Within AM05, ScMnPt2 (I4/mmm, No. 139) (remark: doubtful: it includes the strain energy of another functional's geometry) is found to have an E_form of -0.73 eV/atom.